Calculated properties

Pa2CaSr3P6 [C2/m] was studied in r2SCAN+rVV10, where its theoretical min. direct gap (incl. SOC) equals 1.27 eV.
Within hybrid DFT (HSE06), SnPbK2Br6 [R3] is found to have a theoretical smallest valence-to-conduction band separation at the same k-point of 2.63 eV, a theoretical energy gap including spin-orbit interaction of 1.85 eV and a theoretical min. direct gap (incl. SOC) of 1.87 eV.
NaTl2PaTe4 [P2/m] was studied in hybrid DFT (HSE06), where its theoretical smallest valence-to-conduction band separation at the same k-point equals 1.36 eV, its theoretical energy gap including spin-orbit interaction equals 0.75 eV and its theoretical min. direct gap (incl. SOC) equals 1.24 eV.
Within r2SCAN+rVV10, C6H8ClN3O5 [P-1] is found to have a density-of-states mass of conduction electrons of 8.4 m_0, an effective conduction band density of states (300 K) of 6.2e+20 cm^-3, an energy separation between the two lowest conduction bands of 0.17 eV, a hole effective mass mp* of 13 m_0, a density-of-states mass md* for holes of 10 m_0 and an effective valence band density of states (300 K) of 8.2e+20 cm^-3.
Within DFT (r2SCAN), Zn4WNb [F-43m] is found to have a g(EF) of 0.38 per eV per atom.
Ti3Sn2O10 [Cmm2] was studied in DFT (r2SCAN), where its dE_g/dP equals 10.0 meV/GPa, its theoretical ∂Eg/∂(ln V) equals -2.19 eV, its theoretical volume deformation potential of the minimum direct band gap equals -2.19 eV and its bulk modulus under hydrostatic loading equals 218 GPa.
Within DFT (r2SCAN), Ca2Pd3AgSb4 [P-4m2] is found to have a theoretical energy gap including spin-orbit interaction of 0.00 eV.
PuInK2O6 [Fm-3m] was studied in hybrid DFT (HSE06), where its theoretical energy gap equals 2.77 eV.
Within DFT (r2SCAN), NdSe2 [P4/nmm] (remark: metallic, and in good metals electrons carry most of the heat) is found to have a bulk modulus divided by modulus of rigidity of 2.09, a longitudinal elastic wave velocity (vl) of 4.34 km s⁻¹, a transverse speed of sound of 2.34 km s⁻¹, a mean sound speed of 2.62 km s⁻¹, a Debye characteristic temperature of 267 K and a glass limit of κ_lat of 0.59 W/m·K.
FeY6Te2 [P-62m] was studied in r2SCAN+rVV10, where its partial DOS of Y 4d states at EF per eV and Y atom equals 1.01, its partial DOS of Fe 3d states at EF per eV and Fe atom equals 0.52, its partial DOS of Te 5s states at EF per eV and Te atom equals 0.005 and its partial DOS of Te 5p states at EF per eV and Te atom equals 0.050.
Within DFT (r2SCAN), Cu4Tb3Si4 [Immm] is found to have a real permittivity ε′ at 633 nm of 5.2 and an ε2 at 633 nm of 19.
YCaSi2 [Cmcm] was studied in DFT (r2SCAN), where its resistivity–mean free path product along the worst axis equals 252 ×10⁻¹⁶ Ω m².
Within DFT (r2SCAN), BaAuIn6 [P4/mmm] is found to have an In 5p orbital occupancy per atom of 2.2 and a centre of gravity of the occupied In 5p states with respect to the Fermi energy of -3.12 eV.
FeCl2F2 [Cmmm] was studied in r2SCAN+U+rVV10, where its ΔEf equals -1.49 eV/atom.
Within DFT (r2SCAN), MoLa2N3 [Immm] is found to have an unscreened Drude ħω_p of 3.46 eV, a lowest principal unscreened plasma frequency of 2.23 eV, a lowest plasmon frequency of 1.11 eV, a transparency bandwidth above the plasmon resonance of 0.00 eV, a solar absorptance at zero transmittance of 58 % and a visible light transmission (VLT) through a 10 nm film of 46 %.
Within DFT (r2SCAN), Al3Ga3Ni10 [Pm] is found to have a plasma energy of 3.88 eV, a square root of the mean-square Fermi velocity of 3.73 ×10⁵ m/s, a product of electrical resistivity ρ and carrier mean free path λ of 13.4 ×10⁻¹⁶ Ω m², a minimum plasma energy ħω_p of 3.51 eV, a maximum Drude plasma frequency of 4.28 eV and a resistivity–mean free path product along the best axis of 11.5 ×10⁻¹⁶ Ω m².
NaCu2UBr8 [P-1] was studied in r2SCAN+U, where its size of the spin moment per copper atom with spin-orbit interaction included equals 0.32 μB and its size of the spin moment per uranium atom with spin-orbit interaction included equals 1.81 μB.
Sm2Pd2Cd [P4/mbm] was studied in DFT (r2SCAN), where its average Bader charge of Sm equals 1.50 e, its average Bader charge of Pd equals -1.27 e and its average Bader charge of Cd equals -0.46 e.
AuMnAg2Cl8 [P-1] was studied in r2SCAN+U, where its site-projected magnetic moment of Ag equals -0.03 μB and its site-projected magnetic moment of Mn equals 3.85 μB.
Within DFT (r2SCAN), Pd8Fe2V [C2/m] is found to have a plasma energy of 3.35 eV, a square root of the mean-square Fermi velocity of 3.19 ×10⁵ m/s, a product of electrical resistivity ρ and carrier mean free path λ of 18.5 ×10⁻¹⁶ Ω m², a minimum plasma energy ħω_p of 3.09 eV, a maximum Drude plasma frequency of 3.72 eV and a resistivity–mean free path product along the best axis of 16.7 ×10⁻¹⁶ Ω m².
Within r2SCAN+U, RuMnNa2O6 [P21/c] is found to have a partial DOS of Mn 3d states at EF per eV and Mn atom of 0.15, a partial DOS of Ru 4d states at EF per eV and Ru atom of 1.16 and a partial DOS of O 2p states at EF per eV and O atom of 0.33.
Within DFT (r2SCAN), CaCuSi [P63/mmc] is found to have a mean Ca Bader volume of 14.1 Å^3, a mean Cu Bader volume of 20.2 Å^3 and a mean Si Bader volume of 26.0 Å^3.
GaRu2B2 [I4/mmm] was studied in DFT (r2SCAN), where its g(EF) equals 0.38 per eV per atom.
UBeSr2S5 [Cmc21] was studied in DFT (r2SCAN), where its volume per atom equals 23.5 A^3/atom.